First-principles data

| Crystal | Space group | Case | Functional | Remark | ΔEf [eV/atom] | expt. |
|---|---|---|---|---|---|---|
| AlGa3Bi4 | P-43m, No. 215 | - | PET-OMAD-S (machine-learned potential) | - | 0.07 | - |
| Al3Ni2 | R-3m | - | SevenNet-l3i5 (machine-learned potential) | - | -0.15 | Al3Ni2 (P-3m1): formation enthalpy = -67.5 kcal/mol (298 K) |
| BiP2 | P21/m, No. 11 | - | PBE+D3(BJ) | - | 0.14 | - |
| niobium monoarsenide | I41md, No. 109 | - | SevenNet-0 (machine-learned potential) | - | -0.61 | - |
| KHgAs | P63mc | - | DFT-PBE | doubtful: it includes the strain energy of another functional's geometry | -0.30 | - |
| W4S3Se5 | P3m1, No. 156 | P3m1 configuration, 10% heteroatomic pairs | DFT-PBE | doubtful: it includes the strain energy of another functional's geometry | -0.65 | - |
| L10 CoPt | - | - | WC | doubtful: it includes the strain energy of another functional's geometry | -0.07 | - |
| In3Al2As4Sb | Cm, No. 8 | - | DFT (LDA) | doubtful: it includes the strain energy of another functional's geometry | -0.26 | - |
| ZrTi3Si4 | Pm | - | PET-OMat-S (machine-learned potential) | - | -0.79 | - |
| Co4HfZrSi4 | C2/m, No. 12 | - | DFT-PBE | - | -0.76 | - |
| Sc2InAlN4 | R3m, No. 160 | R3m configuration, 30% heteroatomic pairs | DFT-PBEsol | - | -1.27 | - |
| ZrMoN2 | P-6m2 | - | DFT (r2SCAN) | doubtful: it includes the strain energy of another functional's geometry | -1.07 | - |